First-principles data

With r2SCAN meta-GGA, we obtain for a neutral Zr vacancy in ZrCuSn2 (P4/nmm) (Zr-rich limit) an unrelaxed formation energy E_f of 2.73 eV and a total magnetic moment change ΔM of 0.0 Bohr magnetons.

Calculations on a neutral In vacancy in InAs (In-rich limit) with r²SCAN+rVV10 yield an unrelaxed formation energy E_f of 4.29 eV.

With r2SCAN meta-GGA, we obtain for a neutral Ag vacancy in Ag4P2S7 (C2/c) (site 8f at 0.04 0.22 0.05, Ag-rich) an unrelaxed formation energy E_f of 1.07 eV and a total magnetic moment change ΔM of 1 Bohr magnetons.

With r²SCAN+rVV10, we obtain for a neutral Se vacancy in SiAsSe3 (R-3) (Se-rich limit) an unrelaxed formation energy E_f of 2.44 eV and a total magnetic moment change ΔM of 0.0 Bohr magnetons.

Calculations on a neutral Sb vacancy in stibnite Sb2S3 (Pnma) (Sb-rich chemical potential, lattice site 4c, frac. coords. [0.03, 0.25, 0.17]) with r²SCAN+rVV10 yield an unrelaxed formation energy E_f of 4.09 eV and a total magnetic moment change ΔM of 1 Bohr magnetons.

With r²SCAN+rVV10, we obtain for a neutral Ta vacancy in TaS3 (C2/m) (under Ta-rich conditions, 4i site with fractional coordinates 0.15, 0, 0.45) an unrelaxed formation energy E_f of 5.76 eV and a total magnetic moment change ΔM of 0.0 Bohr magnetons.

With r2SCAN meta-GGA, we obtain for a neutral Ge vacancy in ordered TiGe0.5Si0.5 (P21/m) (Ge-rich limit) an unrelaxed formation energy E_f of 2.51 eV.

Calculations on a neutral Y vacancy in YGaS3 (Ama2) (Y-rich limit) with r²SCAN+rVV10 yield an unrelaxed formation energy E_f of 10.16 eV and a total magnetic moment change ΔM of 1 Bohr magnetons.

With r2SCAN meta-GGA, we obtain for a neutral C vacancy in Sc3GaC (Pm-3m) (C-rich) an unrelaxed formation energy E_f of 2.44 eV and a total magnetic moment change ΔM of 0.0 Bohr magnetons.

With r2SCAN meta-GGA, we obtain for a neutral Rh vacancy in V2NiRh5 (I4/mmm) (2b site (0, 0, 0.5), under Rh-rich conditions) an unrelaxed formation energy E_f of 2.69 eV and a total magnetic moment change ΔM of 0.1 Bohr magnetons.

With r2SCAN meta-GGA, we obtain for a neutral S vacancy in Chevrel phase CaMo6S8 (S-rich chemical potential, lattice site 6c, frac. coords. [0, 0, 0.24]) an unrelaxed formation energy E_f of 3.27 eV and a total magnetic moment change ΔM of 0.0 Bohr magnetons.

Calculations on a neutral Ti vacancy in δ′-Ti2N (I41/amd) (Ti-rich) with r2SCAN meta-GGA yield an unrelaxed formation energy E_f of 4.16 eV and a total magnetic moment change ΔM of 0.0 Bohr magnetons.

Calculations on a neutral O vacancy in RuP3O9 (P-1) (under O-rich conditions, 2i site with fractional coordinates 0.33, 0.88, 0.07) with r2SCAN meta-GGA yield an unrelaxed formation energy E_f of 4.57 eV and a total magnetic moment change ΔM of 0.0 Bohr magnetons.

With r²SCAN+rVV10, we obtain for a neutral Zn vacancy in ordered Mg0.75Zn0.25Te (P-43m) (Zn-rich limit) an unrelaxed formation energy E_f of 3.39 eV and a total magnetic moment change ΔM of 2 Bohr magnetons.

Calculations on a neutral Ge vacancy in Bi2GeS4 (R-3m) (Ge-rich limit) with r²SCAN+rVV10 yield an unrelaxed formation energy E_f of 1.67 eV and a total magnetic moment change ΔM of 0.0 Bohr magnetons.

With r2SCAN meta-GGA, we obtain for a neutral Cu vacancy in CaCu3Rh4O12 (Im-3) (Cu-rich limit) (remark: Another defect let the crystal relax to a form that is 3 meV per atom lower, so the crystal may be unstable, though in a metal so small a gain may come from the sampling of k-points) an unrelaxed formation energy E_f of 3.39 eV and a total magnetic moment change ΔM of 3.1 Bohr magnetons.

Calculations on a neutral Nd vacancy in K4NdDy3Te8 (R-3m) (Nd-rich limit) with r²SCAN+rVV10 yield an unrelaxed formation energy E_f of 7.70 eV.

Calculations on a neutral Mn vacancy in La2MnRh3Ge4 (P-4m2) (Mn-rich limit) with r2SCAN meta-GGA yield an unrelaxed formation energy E_f of 1.63 eV and a total magnetic moment change ΔM of 3.3 Bohr magnetons.

Calculations on a neutral Al vacancy in zinc-blende AlP (F-43m) (Al-rich) with r2SCAN meta-GGA yield an unrelaxed formation energy E_f of 5.51 eV and a total magnetic moment change ΔM of 3 Bohr magnetons.

Calculations on a neutral Cu vacancy in gamma-Cu3Sn (Cu-rich chemical potential, lattice site 8c, frac. coords. [0.25, 0.25, 0.25]) with r2SCAN meta-GGA (remark: Another defect let the crystal relax to a form that is 14 meV per atom lower, so the crystal is unstable at 0 K, and these numbers are for the undistorted form) yield an unrelaxed formation energy E_f of -0.01 eV and a total magnetic moment change ΔM of 0.0 Bohr magnetons.

With r2SCAN meta-GGA, we obtain for a neutral Ni vacancy in La6Ni2Pd (Immm) (4g position, fractional coordinates 0, 0.13, 0, Ni-rich chemical potential) an unrelaxed formation energy E_f of 1.09 eV and a total magnetic moment change ΔM of 0.0 Bohr magnetons.

With r2SCAN meta-GGA, we obtain for a neutral Pd vacancy in Pd7Se2 (P21/c) (4e site (0.47, 0.6, 0.65), under Pd-rich conditions) an unrelaxed formation energy E_f of 0.48 eV and a total magnetic moment change ΔM of 0.0 Bohr magnetons.

Calculations on a neutral Y vacancy in Y2GeO5 (C2/c) (8f position, fractional coordinates 0.04, 0.24, 0.46, yttrium-rich environment) with r2SCAN meta-GGA yield an unrelaxed formation energy E_f of 16.51 eV and a total magnetic moment change ΔM of 1 Bohr magnetons.

With r2SCAN meta-GGA, we obtain for a neutral Ag vacancy in Ag2HfF6 (P-62m) (Ag-rich limit) an unrelaxed formation energy E_f of 1.94 eV and a total magnetic moment change ΔM of 1 Bohr magnetons.